Simulation summary

| Compound | Symmetry | System | Theory | Remark | Result |
|---|---|---|---|---|---|
| FeRu3 | Pm-3m | - | revPBE | doubtful: it includes the strain energy of another functional's geometry | energy of mixing from Ru and Fe in the Fm-3m structure -2.148 meV/atom |
| monoclinic ordered Ge0.25Si0.75 | C2/m, #12 | - | HSE06@PBE | - | calculated band gap 1.09 eV |
| hexagonal TiPdGe (10-10) surface | P-62m, #189 | film thickness 3.8 Å | PBE | - | density of states within about 0.2 eV of the Fermi level 1.270 states/eV per atom |
| Sn2SeTe | R-3m | (11-20) surface, 8.6 Å film | PBEsol | - | electron affinity 4.03 eV |
| SnGeSe2 | Cmc21 | (110) surface, 8.3 Å film | HSE06@PBE | - | calculated band gap 1.24 eV |
| hexagonal BaInBO3F2 | P-62c, #190 | Si-on-B substitution (SiB), on 1 of 6 sublattice sites | PBEsol | - | lattice constant a 5.075 Å; lattice constant c 9.651 Å; mean distance from the doped site to its 3 nearest neighbours 1.604 Å; change in volume per atom 2.533 % |
| orthorhombic TiTaC | Imma, #74 | - | PBEsol | - | density of states within about 0.4 eV of the Fermi level 0.625 states/eV per atom |
| rhombohedral Si7C3Ge4 | R3m, #160 | P-on-Ge substitution (PGe) (next to 4 Si), P doping level: 25% | GFN1-xTB (tight binding) | - | density of states within about 0.4 eV of the Fermi level 0.214 states/eV per atom |
| gamma-NaAlO2 | - | - | PBE | - | mean electron effective mass 0.43 electron masses |
| sinoite (Si2N2O) | - | (110) slab, film thickness 9.4 Å | PBE | - | electron affinity 2.88 eV |
| MgCd2S3 | Imm2 | (010) surface, 12.2 Å film | r2SCAN | - | mean distance to the nearest neighbour 2.460 Å; distance between the film's outermost nuclei 10.42 Å; shortest distance between two atoms 2.420 Å |
| monoclinic RhCuAl2 | C2/m, #12 | - | PBEsol | - | shortest distance between two atoms 2.553 Å |
| PtSSe | - | two-dimensional (2D) nanosheet | PW91 | doubtful | ionization potential 6.47 eV |
| GaAlP2 | P-4m2 | neutral Ga vacancy, 32-atom cell, from the pure elements | PBEsol | - | formation energy 4.65 eV |
| monoclinic CdZnW2O8 | P2, #3 | neutral interstitial Li atom (Li_{i}), 24-atom supercell | RPBE | - | net spin moment of the cell 0.984 μB; largest spin moment on one atom 0.241 μB |
| InSb | - | thin film exposing the (110) face, thickness: approx. 9 Å | HSE06@PBE | - | calculated band gap 1.21 eV |